formula	symmetry	system	method	remark	net moment [μB per atom]
VKRb2F6	#225	-3.6% strain along the [111] axis, no transverse cell relaxation	GGA-PBEsol	-	0.20
RuMg2O4	#64	-	GGA-PBEsol	-	0.28
HgNiF3	#221	FM spin arrangement	SCAN	-	0.39
Au4Co2Fe	#166	-	GGA-PBE	-	0.93
Ni2Co2RuFe	#6	-	GGA-PBE	-	1.14
PtFe5	P-3m1	-	GGA-PBE	-	2.24
V3NiKO9	#146	-	r²SCAN	-	0.14
V2Rb6O7	#14	-	r²SCAN	-	0.00
Ni3Pd4	#166	spins antiparallel between neighbouring (11-20) planes	PW91	-	0.00
NiCoRu2	#123	in the unit cell of Fe2CoNi	GGA-PBE	-	0.46
ilmenite-type manganese metastannate	#148	under +0.75% shear between [11-20] and [0001]	GGA-PBEsol	not the ground state	1.00
CGT	-	2D sheet	GGA-PBEsol	-	0.60